First-principles data

Crystal & Space group & Functional & Result \\
\hline
orthorhombic Ba-Au-Ga compound Ba$_3$Au$_4$Ga$_4$ & Immm & r2SCAN & crystal density 8.65 g/cm³; energy above the convex hull of competing phases 40 meV per atom; cohesive energy E$_c$ 3.47 eV/atom; D(E$_F$) 0.62 per eV per atom \\
tetragonal BaGe$_2$TeSe$_4$ & I4$_1$22 & r2SCAN+rVV10 & crystal density 4.89 g/cm³; energy above the convex hull of competing phases 42 meV per atom; cohesive energy E$_c$ 3.74 eV/atom \\
tetragonal Ti$_4$N$_4$IBr$_3$ & P4mm & r2SCAN & crystal density 3.80 g/cm³; energy above the convex hull of competing phases 36 meV per atom; cohesive energy E$_c$ 5.11 eV/atom \\
cubic Hf-Pt-Bi compound HfPtBi & F-43m & r2SCAN+rVV10 & crystal density 14.03 g/cm³; energy above the convex hull of competing phases 303 meV per atom; cohesive energy E$_c$ 5.62 eV/atom; D(E$_F$) 0.85 per eV per atom \\